We ran DFT-HSE06 on Mg on a lattice site in diamond cubic Si [No. 227] (in its lowest form at each charge) (remark: the spin is unsure) and found that its isotropic elastic dipole in charge state +1 with the Fermi level at the VBM (positive for lattice expansion) is 7.7 eV.
We ran DFT-PBEsol on Sc on Al's site in B2 RuAl [Pm-3m] (remark: not checked against measurements) and found that its one third of the trace of the isotropic elastic dipole tensor, Tr(P)/3 (positive if the defect expands the lattice) is 7.7 eV.
We ran DFT-PBEsol on a Ta dopant on a Ni site in CsCl-type AlNi (remark: not checked against measurements) and found that its one third of the trace of the isotropic elastic dipole tensor, Tr(P)/3 (positive if the defect expands the lattice) is 12.9 eV.
When a Ru dopant on a Si site in 3C-CSi [No. 216] (in its lowest form at each charge) is calculated with DFT-r2SCAN (remark: not checked against measurements), the diagonal component of the isotropic elastic dipole tensor, P_11 = P_22 = P_33 (charge state 0, positive for lattice expansion) is 7.6 eV.
We ran RPBE on Ti on a lattice site in fcc Ag (remark: the same calculation in PBEsol missed its lab check) and found that its one third of the trace of the isotropic elastic dipole tensor, Tr(P)/3 (positive if the defect expands the lattice) is -0.5 eV.
When F on N's site in rock-salt ZrN [Fm-3m] is calculated with DFT-PBEsol (remark: not checked against measurements), the one third of the trace of the isotropic elastic dipole tensor, Tr(P)/3 (positive if the defect expands the lattice) is 6.2 eV.
We ran DD-r²SCAN on a Ge dopant on a P site in cubic InP [No. 216] (in its lowest form at each charge) and found that its isotropic elastic dipole in charge state -1 with the Fermi level at the VBM (positive for lattice expansion) is 2.9 eV.
We ran DFT-PBEsol on a monovacancy in fcc Rh (remark: this method missed its lab check) and found that its one third of the trace of the isotropic elastic dipole tensor, Tr(P)/3 (positive if the defect expands the lattice) is -8.9 eV.
When Nb on a lattice site in fcc Cu is calculated with DFT-r2SCAN (remark: the same calculation in PBEsol missed its lab check), the one third of the trace of the isotropic elastic dipole tensor, Tr(P)/3 (positive if the defect expands the lattice) is 8.3 eV.
We ran DFT-r2SCAN on a Ti dopant on a Ga site in zinc-blende GaP (in its lowest form at each charge) (remark: not checked against measurements) and found that its isotropic elastic dipole in charge state -1 with the Fermi level at the VBM (positive for lattice expansion) is 3.4 eV.
We ran DFT-PBEsol on Cr on a lattice site in fcc Al (remark: this method missed its lab check) and found that its one third of the trace of the isotropic elastic dipole tensor, Tr(P)/3 (positive if the defect expands the lattice) is -4.5 eV.
When Pd at an interstitial site in zinc-blende GeSi (an ordered alloy, in the lowest form on its migration path) is calculated with DFT-PBEsol (remark: not checked against measurements), the diagonal component of the isotropic elastic dipole tensor, P_11 = P_22 = P_33 (charge state 0, positive for lattice expansion) is 4.9 eV.
When Ti on Mg's site in MgO [Fm-3m] (in its lowest form at each charge) is calculated with DD-r²SCAN (remark: the supercell may bias an open shell's anisotropy; not checked against measurements), the diagonal component of the isotropic elastic dipole tensor, P_11 = P_22 = P_33 (charge state 0, positive for lattice expansion) is 4.7 eV.
We ran RPBE on Ag on Au's site next to a vacancy of Au in Au [Fm-3m] (in the lowest form on its migration path) (remark: a rival form or path lies close; the same calculation in PBEsol missed its lab check) and found that its one third of the trace of the isotropic elastic dipole tensor, Tr(P)/3 (positive if the defect expands the lattice) is -5.9 eV.
We ran RPBE on Cd on a lattice site in Ni [No. 225] (remark: this method missed its lab check) and found that its one third of the trace of the isotropic elastic dipole tensor, Tr(P)/3 (positive if the defect expands the lattice) is 9.9 eV.
We ran RPBE on Ta on a lattice site in Co [No. 225] (remark: this method missed its lab check) and found that its one third of the trace of the isotropic elastic dipole tensor, Tr(P)/3 (positive if the defect expands the lattice) is 7.1 eV.
When an Au dopant on a Ni site in NiSi2 (nickel silicide) [No. 225] is calculated with DFT-r2SCAN (remark: not checked against measurements), the one third of the trace of the isotropic elastic dipole tensor, Tr(P)/3 (positive if the defect expands the lattice) is 15.6 eV.
We ran DFT-PBEsol on a vacancy of W in W [Im-3m] (remark: this method missed its lab check) and found that its one third of the trace of the isotropic elastic dipole tensor, Tr(P)/3 (positive if the defect expands the lattice) is -11.5 eV.
We ran DFT-HSE06 on interstitial Ru in zinc-blende GaAs [F-43m] (in its lowest form at each charge) and found that its isotropic elastic dipole in charge state +2 with the Fermi level at the VBM (positive for lattice expansion) is 2.9 eV.
When a F dopant on a C site in rock-salt CTi [No. 225] is calculated with RPBE (remark: not checked against measurements), the one third of the trace of the isotropic elastic dipole tensor, Tr(P)/3 (positive if the defect expands the lattice) is 5.9 eV.
When vanadium (V, which isn't a vacancy) on Pt's site in Pt [Fm-3m] is calculated with RPBE (remark: the same calculation in PBEsol missed its lab check), the one third of the trace of the isotropic elastic dipole tensor, Tr(P)/3 (positive if the defect expands the lattice) is -4.0 eV.
We ran DFT-PBEsol on Ge on Ta's site in Ta [Im-3m] (remark: this method missed its lab check) and found that its one third of the trace of the isotropic elastic dipole tensor, Tr(P)/3 (positive if the defect expands the lattice) is -3.5 eV.
When Co on Nb's site in Nb [Im-3m] is calculated with RPBE (remark: the same calculation in PBEsol missed its lab check), the one third of the trace of the isotropic elastic dipole tensor, Tr(P)/3 (positive if the defect expands the lattice) is -8.4 eV.
We ran DFT-r2SCAN on a Ru dopant on a Ti site in δ-NTi (remark: not checked against measurements) and found that its one third of the trace of the isotropic elastic dipole tensor, Tr(P)/3 (positive if the defect expands the lattice) is 1.3 eV.